PtGeO2 (R-3m) | r²SCAN | electronic DOS in a window of about ±0.2 eV centered on the Fermi energy: 0.455 states/eV per atom | mean Fermi speed: 3.976 10⁵ m/s
TiRuPtSi₂ (I-4m2) | GGA-PBEsol | electronic DOS in a window of about ±0.2 eV centered on the Fermi energy: 0.516 states/eV per atom | arithmetic mean of the Voigt and Reuss shear moduli: 70.01 GPa | E_Hill: 188.1 GPa | C11: 300.5 GPa | C12: 160.1 GPa | C13: 132.5 GPa
TiCd (P4/nmm), +1% biaxial strain in the (001) plane | vdW-DF-C09 | electronic DOS in a window of about ±0.2 eV centered on the Fermi energy: 0.647 states/eV per atom | mean Fermi speed: 3.401 10⁵ m/s | mean in-plane normal stress in the tension-positive convention: 1.520 GPa
rocksalt tantalum carbide (Fm-3m), under 7.5 GPa | LDA | electronic DOS in a window of about ±0.2 eV centered on the Fermi energy: 0.303 states/eV per atom | mean Fermi speed: 9.782 10⁵ m/s | arithmetic mean of the Voigt and Reuss shear moduli: 248.3 GPa | E_Hill: 614.6 GPa | C11: 876.6 GPa | C12: 147.7 GPa [measured: TaC (B1, Fm-3m) at ambient pressure: C11 = 550 GPa (single crystal, neutron data), C12 = 150 GPa (single crystal, neutron data); TaC (Fm-3m) at ambient pressure: shear modulus = 221 GPa, Young's modulus = 560 GPa]
C15 CaNi₂ (Fd-3m) | LDA | electronic DOS in a window of about ±0.2 eV centered on the Fermi energy: 0.853 states/eV per atom
ScCdGe (P6₃mc) | r²SCAN | electronic DOS in a window of about ±0.2 eV centered on the Fermi energy: 0.428 states/eV per atom
AgIn₃ (P-6m2) | GGA-PBEsol | electronic DOS in a window of about ±0.2 eV centered on the Fermi energy: 0.389 states/eV per atom | direction-averaged Drude plasma frequency: 8.620 eV | intraband plasma frequency ωp (E ∥ ab): 8.614 eV | c-axis unscreened plasma energy: 8.634 eV | ρ0λ averaged over transport directions: 8.781 10⁻¹⁶ Ω m² | basal-plane ρλ: 8.676 10⁻¹⁶ Ω m²
InGaSbP₃ (P3m1) | LDA | electronic DOS in a window of about ±0.2 eV centered on the Fermi energy: 0.178 states/eV per atom
NbMoSiC (P-6m2), lattice fixed to that of NbMoAlC | r²SCAN | electronic DOS in a window of about ±0.2 eV centered on the Fermi energy: 0.707 states/eV per atom
Ti₃VCN₃ (P4mm) | r²SCAN | electronic DOS in a window of about ±0.2 eV centered on the Fermi energy: 0.480 states/eV per atom
rocksalt zirconium carbide, +1.12% [110]/[001] shear strain | GGA-PBEsol | electronic DOS in a window of about ±0.2 eV centered on the Fermi energy: 0.153 states/eV per atom | mean Fermi speed: 5.493 10⁵ m/s | direction-averaged Drude plasma frequency: 3.197 eV | ρ0λ averaged over transport directions: 30.54 10⁻¹⁶ Ω m² | strain-induced change in total energy: 0.772 meV/atom | shearing stress: 1.759 GPa
Ti (titanium) (Fm-3m) | GGA-PBEsol | electronic DOS in a window of about ±0.2 eV centered on the Fermi energy: 1.651 states/eV per atom | mean Fermi speed: 3.551 10⁵ m/s | arithmetic mean of the Voigt and Reuss shear moduli: 37.45 GPa | E_Hill: 101.3 GPa | C11: 140.0 GPa | C12: 102.4 GPa [measured: Ti (P63/mmc): shear modulus = 44.8 GPa (99.0% Ti), Young's modulus = 110 GPa (annealed)]
BaAg2As2 (I4/mmm) | GGA-PBE | electronic DOS in a window of about ±0.2 eV centered on the Fermi energy: 0.387 states/eV per atom
LaRhSi₃ (I4mm) | GGA-PBEsol | electronic DOS in a window of about ±0.2 eV centered on the Fermi energy: 0.354 states/eV per atom | direction-averaged Drude plasma frequency: 4.105 eV | intraband plasma frequency ωp (E ∥ ab): 4.272 eV | c-axis unscreened plasma energy: 3.751 eV | ρ0λ averaged over transport directions: 17.06 10⁻¹⁶ Ω m² | basal-plane ρλ: 15.99 10⁻¹⁶ Ω m²
TiNb₂Al (P4/mmm) | LDA (VWN) | electronic DOS in a window of about ±0.2 eV centered on the Fermi energy: 1.014 states/eV per atom | mean Fermi speed: 2.695 10⁵ m/s
Ti₂AlN (P6₃/mmc), (0001) plane strained biaxially by -3% | BLYP | electronic DOS in a window of about ±0.2 eV centered on the Fermi energy: 0.473 states/eV per atom | strain-induced change in total energy: 24.64 meV/atom | mean in-plane normal stress in the tension-positive convention: -10.14 GPa
AuGa2 (Fm-3m), -1.5% uniaxial strain along [001] | r²SCAN | electronic DOS in a window of about ±0.2 eV centered on the Fermi energy: 0.291 states/eV per atom | mean Fermi speed: 11.55 10⁵ m/s | direction-averaged Drude plasma frequency: 7.722 eV | intraband plasma frequency ωp (E ∥ ab): 7.802 eV | c-axis unscreened plasma energy: 7.560 eV | ρ0λ averaged over transport directions: 10.68 10⁻¹⁶ Ω m²
VTaNb₂C₄ (I-4m2) | r²SCAN | electronic DOS in a window of about ±0.2 eV centered on the Fermi energy: 0.431 states/eV per atom | arithmetic mean of the Voigt and Reuss shear moduli: 215.9 GPa | E_Hill: 527.6 GPa | C11: 677.2 GPa | C12: 136.9 GPa | C13: 136.6 GPa
Ga2NP (R3m), on the lattice of Al2NP | GGA-PBEsol | electronic DOS in a window of about ±0.2 eV centered on the Fermi energy: 0.082 states/eV per atom
NbSiAs (P4/nmm), (001) plane strained biaxially by -1.2% | GGA-PBEsol | electronic DOS in a window of about ±0.2 eV centered on the Fermi energy: 0.191 states/eV per atom | direction-averaged Drude plasma frequency: 2.101 eV | intraband plasma frequency ωp (E ∥ ab): 2.215 eV | c-axis unscreened plasma energy: 1.853 eV | ρ0λ averaged over transport directions: 48.59 10⁻¹⁶ Ω m² | basal-plane ρλ: 42.61 10⁻¹⁶ Ω m²
CoPtNiAl3 (P4mm) | GGA-PBE | electronic DOS in a window of about ±0.2 eV centered on the Fermi energy: 0.487 states/eV per atom
Rb (rubidium) (I4/mmm) | PW91 | electronic DOS in a window of about ±0.2 eV centered on the Fermi energy: 0.887 states/eV per atom | mean Fermi speed: 7.325 10⁵ m/s
Ba (Im-3m), at 4.5 GPa | GGA-PBE (remark: doubtful) | electronic DOS in a window of about ±0.2 eV centered on the Fermi energy: 1.117 states/eV per atom
WSi (Pm-3m), lattice fixed to that of RuSi | GGA-PBE | electronic DOS in a window of about ±0.2 eV centered on the Fermi energy: 0.987 states/eV per atom | mean Fermi speed: 5.136 10⁵ m/s